DFT results

wurtzite AlN, Au incorporated on the Al sublattice (Au_Al), charge -1, spin 1/2, about C3v symmetry, nucleus: N with 4 Al at 1.88 to 1.91 Å, 4.78 Å from the atom with the most spin, mean of 3 alike
functional: r2SCAN on HSE06 geometries
CQ(¹⁴N): -0.13 MHz
spin density integrated over the atom's Voronoi cell: 0.016 electrons